Simulation summary

amorphous In-Ga-Zn oxide (In:Ga:Zn = 2:3:1), Ga atom (bonded to 4 O; 3.57 Å from the defect) at an O vacancy (charge +2; the missing O was bonded to 2 Ga and 1 Zn; nearest metals Zn at 1.6 Å, Ga at 2.4 Å, Ga at 2.7 Å, Zn at 3.5 Å and Ga at 3.5 Å)
functional: r2SCAN
remark: such values missed their lab check; a learned potential made the glass; the sign means little, as η is near 1
quadrupole coupling C_Q of ⁷¹Ga: -19.3 MHz
field-gradient asymmetry η: 0.95

glassy Ga2O3, Ga atom (bonded to 4 O; 3.99 Å from the defect) at interstitial H (charge -1; as a hydroxyl; nearest metals Ga at 2.4 Å, Ga at 2.4 Å, Ga at 2.5 Å, Ga at 2.8 Å and Ga at 3.2 Å)
functional: HSE06 on r2SCAN geometries
remark: such values missed their lab check; a learned potential made the glass; metals trap two of the electrons, and in HSE06 such forms are almost never as stable as charge +1; includes a lasting rearrangement of the glass; the sign means little, as η is near 1
quadrupole coupling C_Q of ⁷¹Ga: -18.7 MHz

glassy InGaZnO4, Ga atom (bonded to 4 O; 3.54 Å from the defect) at an O vacancy (charge +2; the missing O was bonded to 1 Ga and 3 Zn; nearest metals Zn at 2.1 Å, Zn at 2.6 Å, Zn at 2.7 Å, Ga at 2.9 Å and In at 3.5 Å)
functional: HSE06 on r2SCAN geometries
remark: such values missed their lab check; a learned potential made the glass
quadrupole coupling C_Q of ⁷¹Ga: 19.0 MHz

amorphous InGaZnO_x (In/Ga/Zn molar ratio 1/3/2), Ga atom (bonded to 4 O; 3.84 Å from the defect) at interstitial H (charge -1; as a hydroxyl; nearest metals Ga at 2.3 Å, Zn at 2.6 Å, Ga at 2.7 Å, Zn at 2.9 Å and Zn at 3.3 Å)
functional: HSE06 on r2SCAN geometries
remark: such values missed their lab check; a learned potential made the glass; metals trap two of the electrons, and in HSE06 such forms are almost never as stable as charge +1
quadrupole coupling C_Q of ⁷¹Ga: 10.1 MHz